Calculated properties

- bare Ru(0001), MoO2Cl2 adsorbed on a full inhibitor layer of bis(dimethylamino)dimethylsilane (bound by SiMe2(NMe2)2 → SiC6H17N2* + ½ H2; 1.9 per nm²), 1.57 nm² cell: optB88-vdW//r2SCAN+rVV10 (remark: not checked against measurements; it binds more strongly between the inhibitors; the adsorbed precursor is ionized, so this holds only at about one per cell) molecular adsorption energy (negative if bound) -1.05 eV